Q: What does r²SCAN+D3(BJ) give for Ti3Se4Te2 in #12 (lattice fixed to that of Hf3Se4Te2)?
A: The mean nearest-neighbour distance is 2.622 Å and the average Ti-site bond length (6 nearest neighbors) is 2.672 Å.

Task: estimate the DFT-r2SCAN result for VCo3 in P63/mmc (+3% biaxial strain in the (0001) plane, other dimensions held).
Answer: mean nearest-neighbour distance 2.458 Å, shortest center-to-vertex distance in the V coordination polyhedron 2.447 Å and longest V bond length in the first coordination shell 2.537 Å

Task: estimate the DFT-r2SCAN result for TaNbCo4Mo2 in P-4m2 (+1.5% biaxial strain in the (001) plane, other dimensions held).
Answer: mean nearest-neighbour distance 2.606 Å, shortest center-to-vertex distance in the Ta coordination polyhedron 2.607 Å and longest Ta bond length in the first coordination shell 2.623 Å

Q: What does DFT-r2SCAN give for Pd2In3 in #164 (-3% (10-10) biaxial strain, out-of-plane dimension fixed)?
A: The mean nearest-neighbour distance is 2.678 Å, the shortest center-to-vertex distance in the Pd coordination polyhedron is 2.671 Å and the longest Pd bond length in the first coordination shell is 3.111 Å.

Q: What does DFT-r2SCAN give for Ca2Sc3Se6 in C2/m (on the lattice of Ca2Sc3S6)?
A: The mean nearest-neighbour distance is 2.659 Å and the average Se-site bond length (5 nearest neighbors) is 2.703 Å.

Q: What does DFT-r2SCAN give for antiperovskite Sr3SnO in #221 (sheared by +4.5% between the [110] and [001] axes)?
A: The mean nearest-neighbour distance is 2.779 Å, the shortest center-to-vertex distance in the Sn coordination polyhedron is 3.586 Å and the longest Sn bond length in the first coordination shell is 3.702 Å.

Q: What does DFT-r2SCAN give for SrNiGe2 in #63 (+2.4% (010) biaxial strain, out-of-plane dimension fixed)?
A: The mean nearest-neighbour distance is 2.617 Å, the shortest center-to-vertex distance in the Ge coordination polyhedron is 2.396 Å and the longest Ge bond length in the first coordination shell is 2.622 Å.

Task: estimate the DFT-PBEsol result for double perovskite Sr2CrSbO6 in #12 (two-up, one-down spin sequence).
Answer: mean nearest-neighbour distance 2.084 Å

Task: estimate the DFT-HSE06 result for ZrO2 in P42/nmc (+1.5% shear strain between [001] and [110]).
Answer: mean nearest-neighbour distance 2.071 Å, shortest center-to-vertex distance in the Zr coordination polyhedron 2.071 Å and longest Zr bond length in the first coordination shell 2.074 Å

Q: What does DFT-PBEsol give for orthorhombic MnCoGe (sheared by +2.25% between the [100] and [001] axes)?
A: The mean nearest-neighbour distance is 2.373 Å, the shortest center-to-vertex distance in the Co coordination polyhedron is 2.299 Å and the longest Co bond length in the first coordination shell is 2.342 Å.

Q: What does DFT-r2SCAN give for InAl5P3Sb3 in #156 (+1.6% (0001) biaxial strain, out-of-plane dimension fixed)?
A: The mean nearest-neighbour distance is 2.510 Å, the shortest center-to-vertex distance in the In coordination polyhedron is 2.566 Å and the longest In bond length in the first coordination shell is 2.727 Å.

Q: What does DFT-PBEsol give for BaVCl6 in #148 (120° spin spiral)?
A: The mean nearest-neighbour distance is 2.409 Å.

Task: estimate the r²SCAN+D3(BJ) result for ordered TiTaTe0.25Se0.75 in #107 (lattice fixed to that of Hf4Ta4TeSe3).
Answer: mean nearest-neighbour distance 2.703 Å and first-shell ⟨d⟩ at the Ti site 3.034 Å

Task: estimate the r²SCAN+rVV10 result for AuZnI3 in #12 (lattice fixed to that of InZnI3).
Answer: mean nearest-neighbour distance 2.571 Å and average Au-site bond length (3 nearest neighbors) 2.704 Å

Task: estimate the DFT-PBEsol result for MgGaF5 in #2 (remark: doubtful).
Answer: mean nearest-neighbour distance 1.843 Å, lattice parameter a 3.576 Å, unit-cell edge length b 5.203 Å, lattice parameter c 5.268 Å and average Ga-site bond length (4 nearest neighbors) 1.887 Å

Q: What does DFT-PBEsol give for Zr6FeCu5 in #71 (lattice fixed to that of Zr6FeCd5)?
A: The mean nearest-neighbour distance is 2.877 Å and the average Cu-site bond length (14 nearest neighbors) is 3.168 Å.